DFT results

[GGA-PBEsol] InGaZnO4 (R3m), Li substituting for Ga, 1 in 7: total magnetic moment per cell = 2 μ_B, maximum local spin moment = 0.220 μ_B
[r²SCAN+D3(BJ)] hexagonal I₇Ta₃Te (P6₃mc, no. 186), iodine-site selenium (site 2 of 3), 1 in 28: total magnetic moment per cell = 1 μ_B, maximum local spin moment = 0.273 μ_B
[HSE06 hybrid DFT] NaCaVO4 (Cmcm), Zr substituting for V, 1 in 4: total magnetic moment per cell = 1 μ_B
[GGA-PBEsol] tetragonal Cr₄MnS₈Zn (I-4m2, no. 119), chromium-site tin, 1 in 8: total magnetic moment per cell = 10.1 μ_B, maximum local spin moment = 3.828 μ_B